Computed values

[HSE (32% exact exchange)] Al40Ga6In2N48 doped with tin: formation energy relative to the unstrained binary compounds = 30 meV per cation
[HSE (32% exact exchange)] Al48N48 doped with germanium: formation energy relative to the unstrained binary compounds = 0 meV per cation
[HSE (32% exact exchange)] Sn center in Al36Ga12N48 at +1.5% lattice strain: formation energy relative to the unstrained binary compounds = 9 meV per cation
[HSE (32% exact exchange)] Al45Ga3N48 doped with selenium: formation energy relative to the unstrained binary compounds = 2 meV per cation
[HSE (32% exact exchange)] Al18Ga28In2N48 doped with selenium: formation energy relative to the unstrained binary compounds = 29 meV per cation
[HSE (32% exact exchange)] Sn center in Al40Ga6B2N48 at −1.5% lattice strain: formation energy relative to the unstrained binary compounds = 103 meV per cation